First-principles data

Compound & Space group & Functional & Remark & Result \\
\hline
LaAgC$_{2}$O$_{6}$ & C2/c & DFT (r2SCAN) & elastically unstable & elastic constant (C44) -1.5 GPa; elastic constant (C55) 30.6 GPa; elastic constant (C66) 48.5 GPa; elastic constant (C15) 8.1 GPa; elastic constant (C25) 2.2 GPa; elastic constant (C35) 33.0 GPa \\
C8H8N4S & P-1 & r²SCAN+rVV10 & - & elastic constant (C24) 1.0 GPa; elastic constant (C25) 1.8 GPa; elastic constant (C26) 2.8 GPa; elastic constant (C34) -3.3 GPa; elastic constant (C35) -9.2 GPa; elastic constant (C36) -0.9 GPa \\
Zr6RuSn2 & P-62m & DFT (r2SCAN) & - & elastic constant (C11) 177 GPa; elastic constant (C12) 75.5 GPa; elastic constant (C13) 96.1 GPa; elastic constant (C33) 144 GPa; elastic constant (C44) 68.3 GPa \\
orthorhombic carnegieite AlNaSiO$_{4}$ & - & DFT (r2SCAN) & - & elastic constant (C11) 102 GPa; elastic constant (C12) 38.2 GPa; elastic constant (C13) 33.9 GPa; elastic constant (C22) 111 GPa; elastic constant (C23) 43.9 GPa; elastic constant (C33) 99.6 GPa \\
Cu$_{2}$V$_{3}$P$_{6}$TeO$_{24}$ & P1 & r²SCAN+U & - & elastic constant (C11) 193 GPa; elastic constant (C12) 67.6 GPa; elastic constant (C13) 73.8 GPa; elastic constant (C22) 158 GPa; elastic constant (C23) 53.7 GPa; elastic constant (C33) 187 GPa \\
GeOSe & C2 & r²SCAN+rVV10 & - & elastic constant (C44) 3.0 GPa; elastic constant (C55) 23.5 GPa; elastic constant (C66) 26.8 GPa; elastic constant (C15) -5.2 GPa; elastic constant (C25) 3.2 GPa; elastic constant (C35) -2.0 GPa \\
TaLi$_{7}$O$_{6}$ & R3 & DFT (r2SCAN) & - & elastic constant (C11) 172 GPa; elastic constant (C12) 62.8 GPa; elastic constant (C13) 66.6 GPa; elastic constant (C33) 194 GPa; elastic constant (C44) 82.0 GPa; elastic constant (C14) 9.5 GPa \\
AlCuPt$_{2}$ & I4/mmm & DFT (r2SCAN) & - & elastic constant (C11) 305 GPa; elastic constant (C12) 169 GPa; elastic constant (C13) 187 GPa; elastic constant (C33) 261 GPa; elastic constant (C44) 102 GPa; elastic constant (C66) 118 GPa \\
Ba2NiSi3 & Fmmm & DFT (r2SCAN) & - & elastic constant (C11) 125 GPa; elastic constant (C12) 29.6 GPa; elastic constant (C13) 40.8 GPa; elastic constant (C22) 108 GPa; elastic constant (C23) 26.5 GPa; elastic constant (C33) 127 GPa \\
HgAg$_{4}$Cl$_{7}$ & P$\bar{1}$ & r²SCAN+rVV10 & - & elastic constant (C45) -0.1 GPa; elastic constant (C46) -0.3 GPa; elastic constant (C56) -0.4 GPa \\
TiTeSe$_{4}$ & P2/m & r²SCAN+rVV10 & - & elastic constant (C44) 44.6 GPa; elastic constant (C55) 12.8 GPa; elastic constant (C66) 10.3 GPa; elastic constant (C15) -0.4 GPa; elastic constant (C25) -5.2 GPa; elastic constant (C35) 3.4 GPa \\
GaMg$_{3}$Ca$_{4}$ & P4/mmm & DFT (r2SCAN) & - & elastic constant (C11) 43.5 GPa; elastic constant (C12) 19.8 GPa; elastic constant (C13) 26.1 GPa; elastic constant (C33) 34.2 GPa; elastic constant (C44) 33.7 GPa; elastic constant (C66) 24.7 GPa \\
Na$_{2}$SO$_{4}$·8H$_{2}$O & P$\bar{1}$ & r²SCAN+rVV10 & - & elastic constant (C24) 1.6 GPa; elastic constant (C25) 0.9 GPa; elastic constant (C26) 0.4 GPa; elastic constant (C34) -0.6 GPa; elastic constant (C35) 1.5 GPa; elastic constant (C36) -0.9 GPa \\
ZrZnIn & Amm2 & DFT (r2SCAN) & - & elastic constant (C11) 154 GPa; elastic constant (C12) 78.4 GPa; elastic constant (C13) 61.8 GPa; elastic constant (C22) 146 GPa; elastic constant (C23) 62.2 GPa; elastic constant (C33) 173 GPa \\
MnCsPO$_{3}$F$_{3}$ & P2$_{1}$ & r²SCAN+U & - & elastic constant (C46) 5.6 GPa \\
ZnInGaTe2S2 & P1 & r²SCAN+rVV10 & - & elastic constant (C11) 51.9 GPa; elastic constant (C12) 27.1 GPa; elastic constant (C13) 34.5 GPa; elastic constant (C22) 57.6 GPa; elastic constant (C23) 34.0 GPa; elastic constant (C33) 61.6 GPa \\
ZnGdCsTe$_{3}$ & Cmcm & r²SCAN+rVV10 & - & elastic constant (C11) 53.1 GPa; elastic constant (C12) 13.5 GPa; elastic constant (C13) 8.5 GPa; elastic constant (C22) 27.2 GPa; elastic constant (C23) 10.4 GPa; elastic constant (C33) 66.1 GPa \\
Ti$_{4}$Mn$_{3}$LaO$_{12}$ & Im$\bar{3}$ & r²SCAN+U & - & elastic constant (C11) 365 GPa; elastic constant (C12) 130 GPa; elastic constant (C44) 94.1 GPa \\
Pb2Pd(SeO3)2Cl2 & P21/c & DFT (r2SCAN) & - & elastic constant (C46) 2.3 GPa \\
FeRhAs6 & C2/m & DFT (r2SCAN) & - & elastic constant (C44) 77.2 GPa; elastic constant (C55) 88.7 GPa; elastic constant (C66) 76.7 GPa; elastic constant (C15) 4.9 GPa; elastic constant (C25) 1.1 GPa; elastic constant (C35) -4.4 GPa \\
Au$_{3}$Ca$_{6}$Ge$_{5}$ & Cm & DFT (r2SCAN) & - & elastic constant (C44) 40.7 GPa; elastic constant (C55) 39.3 GPa; elastic constant (C66) 29.5 GPa; elastic constant (C15) 1.9 GPa; elastic constant (C25) 7.9 GPa; elastic constant (C35) 2.6 GPa \\
CrAuO$_{4}$ & P2$_{1}$/m & r²SCAN+U & - & elastic constant (C11) 79.9 GPa; elastic constant (C12) 36.7 GPa; elastic constant (C13) 17.0 GPa; elastic constant (C22) 66.4 GPa; elastic constant (C23) 28.9 GPa; elastic constant (C33) 29.4 GPa \\
NaCaSiO$_{4}$H & P2$_{1}$ & DFT (r2SCAN) & - & elastic constant (C11) 129 GPa; elastic constant (C12) 67.7 GPa; elastic constant (C13) 59.7 GPa; elastic constant (C22) 153 GPa; elastic constant (C23) 54.2 GPa; elastic constant (C33) 150 GPa \\
Sn$_{3}$La$_{7}$N$_{2}$ & Cmmm & DFT (r2SCAN) & - & elastic constant (C11) 120 GPa; elastic constant (C12) 35.8 GPa; elastic constant (C13) 35.7 GPa; elastic constant (C22) 92.5 GPa; elastic constant (C23) 29.8 GPa; elastic constant (C33) 135 GPa \\